Calculated properties

* sphalerite-structure AlN:(Mg,V) with 16.7 at.% Mg and 8.33 at.% V relative to all cations, fully relaxed, single Al$_{36}$Mg$_{8}$V$_{4}$N$_{48}$ SQS: HSE06 on r2SCAN+rVV10 geometries (remark: not checked against measurements) valence band top measured from that of the wurtzite phase, using anion alignment 0.54 eV, conduction band edge position relative to the wurtzite conduction band edge, aligned at the anions -0.51 eV
* zinc blende GaN with La on 16.7% of the cation sites, stress-free, one quasi-random Ga40La8N48 cell: HSE06 on r2SCAN+rVV10 geometries (remark: not checked against measurements) valence band top measured from that of the wurtzite phase, using anion alignment -0.07 eV, conduction band edge position relative to the wurtzite conduction band edge, aligned at the anions -0.05 eV
* rock salt Ga0.75Sc0.25N with In on 16.7% of the cation sites, stress-free, one quasi-random Ga28Sc12In8N48 cell: HSE06 on r2SCAN+rVV10 geometries (remark: not checked against measurements) valence band top measured from that of the wurtzite phase, using anion alignment 0.52 eV, conduction band edge position relative to the wurtzite conduction band edge, aligned at the anions -0.12 eV
* layered hexagonal (held flat) Ga0.75Sc0.25N with Y on 4.17% of the cation sites, stress-free, one quasi-random Ga34Sc12Y2N48 cell: HSE06 on r2SCAN+rVV10 geometries (remark: not checked against measurements) valence band top measured from that of the wurtzite phase, using anion alignment 0.84 eV, conduction band edge position relative to the wurtzite conduction band edge, aligned at the anions -0.13 eV
* magnesium and hafnium co-doped GaN, hexagonal BN-like polymorph with planarity enforced, 16.7% and 16.7% of cation sites respectively, fully relaxed, single Ga$_{32}$Mg$_{8}$Hf$_{8}$N$_{48}$ SQS: HSE06 on r2SCAN+rVV10 geometries (remark: not checked against measurements) valence band top measured from that of the wurtzite phase, using anion alignment 0.42 eV, conduction band edge position relative to the wurtzite conduction band edge, aligned at the anions 0.10 eV
* Zn/Hf co-doped rocksalt AlN with 4.17% Zn and 4.17% Hf on the cation sites, fully relaxed, single Al$_{44}$Zn$_{2}$Hf$_{2}$N$_{48}$ SQS: HSE06 on r2SCAN+rVV10 geometries (remark: not checked against measurements) valence band top measured from that of the wurtzite phase, using anion alignment 0.62 eV, conduction band edge position relative to the wurtzite conduction band edge, aligned at the anions -0.15 eV
* ZB Ga$_{0.75}$Sc$_{0.25}$N containing 16.7% lutetium (cation basis), fully relaxed, single Ga$_{28}$Sc$_{12}$Lu$_{8}$N$_{48}$ SQS: HSE06 on r2SCAN+rVV10 geometries (remark: not checked against measurements) valence band top measured from that of the wurtzite phase, using anion alignment -0.14 eV, conduction band edge position relative to the wurtzite conduction band edge, aligned at the anions -0.17 eV
* rock salt Ga0.75Sc0.25N with La on 4.17% of the cation sites, stress-free, one quasi-random Ga34Sc12La2N48 cell: HSE06 on r2SCAN+rVV10 geometries (remark: not checked against measurements) valence band top measured from that of the wurtzite phase, using anion alignment 0.54 eV, conduction band edge position relative to the wurtzite conduction band edge, aligned at the anions -0.07 eV
* sphalerite-structure AlN:(Zn,Si) with 12.5 at.% Zn and 12.5 at.% Si relative to all cations, fully relaxed, single Al$_{36}$Zn$_{6}$Si$_{6}$N$_{48}$ SQS: HSE06 on r2SCAN+rVV10 geometries (remark: not checked against measurements) valence band top measured from that of the wurtzite phase, using anion alignment -0.20 eV, conduction band edge position relative to the wurtzite conduction band edge, aligned at the anions -0.75 eV
* zinc blende Al$_{0.75}$Sc$_{0.25}$N with substitutional O on 12.5% of anions, charge-compensated by cation vacancies on 4.17% of the cation sublattice, fully relaxed, single Al$_{34}$Sc$_{12}$N$_{42}$O$_{6}$ SQS: HSE06 on r2SCAN+rVV10 geometries (remark: not checked against measurements) valence band top measured from that of the wurtzite phase, using anion alignment 0.33 eV, conduction band edge position relative to the wurtzite conduction band edge, aligned at the anions -0.79 eV
* rocksalt-structured Zn$_{0.67}$Mg$_{0.33}$O with substitutional Ti (2.08% of cation sites) and charge-compensating cation vacancies (2.08% of cation sites), fully relaxed, single Zn$_{30}$Mg$_{16}$TiO$_{48}$ SQS: HSE06 on r2SCAN+rVV10 geometries (remark: not checked against measurements) valence band top measured from that of the wurtzite phase, using anion alignment 0.04 eV, conduction band edge position relative to the wurtzite conduction band edge, aligned at the anions 0.59 eV
* ZB Ga$_{0.75}$Sc$_{0.25}$N containing 16.7% yttrium (cation basis), fully relaxed, single Ga$_{28}$Sc$_{12}$Y$_{8}$N$_{48}$ SQS: HSE06 on r2SCAN+rVV10 geometries (remark: not checked against measurements) valence band top measured from that of the wurtzite phase, using anion alignment -0.07 eV, conduction band edge position relative to the wurtzite conduction band edge, aligned at the anions -0.14 eV
* zinc blende AlN with Hf on 18.8% of the cation sites and compensating vacancies on 6.25% of the cation sites, stress-free, one quasi-random Al36Hf9N48 cell: HSE06 on r2SCAN+rVV10 geometries (remark: not checked against measurements) valence band top measured from that of the wurtzite phase, using anion alignment 0.31 eV, conduction band edge position relative to the wurtzite conduction band edge, aligned at the anions -0.74 eV
* halite-type Al$_{0.83}$Sc$_{0.17}$N with indium replacing 2.08% of the host cations, fully relaxed, single Al$_{39}$Sc$_{8}$InN$_{48}$ SQS: HSE06 on r2SCAN+rVV10 geometries (remark: not checked against measurements) valence band top measured from that of the wurtzite phase, using anion alignment 1.06 eV, conduction band edge position relative to the wurtzite conduction band edge, aligned at the anions -0.53 eV
* rock salt AlN with Y on 8.33% of the cation sites, stress-free, one quasi-random Al44Y4N48 cell: HSE06 on r2SCAN+rVV10 geometries (remark: not checked against measurements) valence band top measured from that of the wurtzite phase, using anion alignment 0.76 eV, conduction band edge position relative to the wurtzite conduction band edge, aligned at the anions -0.07 eV
* halite-type GaN with yttrium replacing 8.33% of the host cations, fully relaxed, single Ga$_{44}$Y$_{4}$N$_{48}$ SQS: HSE06 on r2SCAN+rVV10 geometries (remark: not checked against measurements) valence band top measured from that of the wurtzite phase, using anion alignment 0.36 eV, conduction band edge position relative to the wurtzite conduction band edge, aligned at the anions -0.99 eV
* Zn/Mo co-doped rocksalt AlN with 6.25% Zn and 2.08% Mo on the cation sites, fully relaxed, single Al$_{44}$Zn$_{3}$MoN$_{48}$ SQS: HSE06 on r2SCAN+rVV10 geometries (remark: not checked against measurements) valence band top measured from that of the wurtzite phase, using anion alignment 0.46 eV, conduction band edge position relative to the wurtzite conduction band edge, aligned at the anions 0.00 eV
* rock-salt phase of Al$_{0.75}$Sc$_{0.25}$N containing 8.33 at.% Hf (cation basis) and 8.33 at.% C (anion basis), fully relaxed, single Al$_{32}$Sc$_{12}$Hf$_{4}$C$_{4}$N$_{44}$ SQS: HSE06 on r2SCAN+rVV10 geometries (remark: not checked against measurements) valence band top measured from that of the wurtzite phase, using anion alignment 0.53 eV, conduction band edge position relative to the wurtzite conduction band edge, aligned at the anions -0.98 eV
* layered hexagonal ZnO constrained to remain unbuckled with Mg/(total cations) = 25% and the dopants filling entire cation rows along the c direction, fully relaxed Zn$_{36}$Mg$_{12}$O$_{48}$ supercell: HSE06 on r2SCAN+rVV10 geometries (remark: not checked against measurements) valence band top measured from that of the wurtzite phase, using anion alignment 0.27 eV, conduction band edge position relative to the wurtzite conduction band edge, aligned at the anions 0.09 eV
* layered hexagonal phase of GaN with a scandium cation fraction of 8.33%, constrained to stay flat, fully relaxed, single Ga$_{44}$Sc$_{4}$N$_{48}$ SQS: HSE06 on r2SCAN+rVV10 geometries (remark: not checked against measurements) valence band top measured from that of the wurtzite phase, using anion alignment 0.65 eV, conduction band edge position relative to the wurtzite conduction band edge, aligned at the anions 0.00 eV
* rock-salt phase of Al$_{0.67}$Sc$_{0.33}$N containing 4.17 at.% Be (cation basis) and 4.17 at.% O (anion basis), fully relaxed, single Al$_{30}$Sc$_{16}$Be$_{2}$N$_{46}$O$_{2}$ SQS: HSE06 on r2SCAN+rVV10 geometries (remark: not checked against measurements) valence band top measured from that of the wurtzite phase, using anion alignment 1.06 eV, conduction band edge position relative to the wurtzite conduction band edge, aligned at the anions -0.85 eV
* layered hexagonal phase of Zn$_{0.67}$Mg$_{0.33}$O with a beryllium cation fraction of 8.33%, constrained to stay flat, fully relaxed, single Zn$_{28}$Mg$_{16}$Be$_{4}$O$_{48}$ SQS: HSE06 on r2SCAN+rVV10 geometries (remark: not checked against measurements) valence band top measured from that of the wurtzite phase, using anion alignment 0.19 eV, conduction band edge position relative to the wurtzite conduction band edge, aligned at the anions 0.09 eV
* rock salt GaN with Sc on 25% of the cation sites, stress-free, one quasi-random Ga36Sc12N48 cell: HSE06 on r2SCAN+rVV10 geometries (remark: not checked against measurements) valence band top measured from that of the wurtzite phase, using anion alignment 0.55 eV, conduction band edge position relative to the wurtzite conduction band edge, aligned at the anions -0.36 eV
* Zn/Si co-doped rocksalt Al$_{0.75}$Sc$_{0.25}$N with 8.33% Zn and 8.33% Si on the cation sites, fully relaxed, single Al$_{28}$Sc$_{12}$Si$_{4}$Zn$_{4}$N$_{48}$ SQS: HSE06 on r2SCAN+rVV10 geometries (remark: not checked against measurements) valence band top measured from that of the wurtzite phase, using anion alignment 1.22 eV, conduction band edge position relative to the wurtzite conduction band edge, aligned at the anions -0.30 eV
* halite-type AlN with chromium replacing 50% of the host cations, fully relaxed, single Al$_{24}$Cr$_{24}$N$_{48}$ SQS: HSE06 on r2SCAN+rVV10 geometries (remark: not checked against measurements; an electronic state is unsure) valence band top measured from that of the wurtzite phase, using anion alignment -1.34 eV, conduction band edge position relative to the wurtzite conduction band edge, aligned at the anions -0.11 eV
* held-flat layered hexagonal GaN with 6.25% O substituting on the anion sublattice and 2.08% charge-compensating vacancies on the cation sublattice, fully relaxed Ga$_{47}$N$_{45}$O$_{3}$ supercell: HSE06 on r2SCAN+rVV10 geometries (remark: not checked against measurements) valence band top measured from that of the wurtzite phase, using anion alignment -0.07 eV, conduction band edge position relative to the wurtzite conduction band edge, aligned at the anions 0.00 eV
* rocksalt Ga$_{0.75}$Sc$_{0.25}$N with O on 6.25% of the anion sites and compensating vacancies on 2.08% of the cation sites, fully relaxed, single Ga$_{35}$Sc$_{12}$N$_{45}$O$_{3}$ SQS: HSE06 on r2SCAN+rVV10 geometries (remark: not checked against measurements) valence band top measured from that of the wurtzite phase, using anion alignment -0.11 eV, conduction band edge position relative to the wurtzite conduction band edge, aligned at the anions 0.29 eV
* sphalerite-structure GaN:(Zn,Ti) with 25 at.% Zn and 25 at.% Ti relative to all cations, fully relaxed, single Ga$_{24}$Zn$_{12}$Ti$_{12}$N$_{48}$ SQS: HSE06 on r2SCAN+rVV10 geometries (remark: not checked against measurements) valence band top measured from that of the wurtzite phase, using anion alignment -0.01 eV, conduction band edge position relative to the wurtzite conduction band edge, aligned at the anions -0.18 eV
* layered hexagonal (held flat) AlN with In on 41.7% of the cation sites, stress-free, one quasi-random Al28In20N48 cell: HSE06 on r2SCAN+rVV10 geometries (remark: not checked against measurements) valence band top measured from that of the wurtzite phase, using anion alignment 0.65 eV, conduction band edge position relative to the wurtzite conduction band edge, aligned at the anions 0.18 eV
* ZB Al$_{0.75}$Sc$_{0.25}$N containing 16.7% lanthanum (cation basis), fully relaxed, single Al$_{28}$Sc$_{12}$La$_{8}$N$_{48}$ SQS: HSE06 on r2SCAN+rVV10 geometries (remark: not checked against measurements) valence band top measured from that of the wurtzite phase, using anion alignment -0.15 eV, conduction band edge position relative to the wurtzite conduction band edge, aligned at the anions -0.14 eV
* B/Lu co-doped rocksalt AlN with 8.33% B and 8.33% Lu on the cation sites, fully relaxed, single Al$_{40}$B$_{4}$Lu$_{4}$N$_{48}$ SQS: HSE06 on r2SCAN+rVV10 geometries (remark: not checked against measurements) valence band top measured from that of the wurtzite phase, using anion alignment 0.52 eV, conduction band edge position relative to the wurtzite conduction band edge, aligned at the anions 0.19 eV
* layered hexagonal phase of AlN with a gadolinium cation fraction of 4.17%, constrained to stay flat, fully relaxed, single Al$_{46}$Gd$_{2}$N$_{48}$ SQS: HSE06 on r2SCAN+rVV10 geometries (remark: not checked against measurements; 4f levels left out) valence band top measured from that of the wurtzite phase, using anion alignment 1.17 eV, conduction band edge position relative to the wurtzite conduction band edge, aligned at the anions 0.24 eV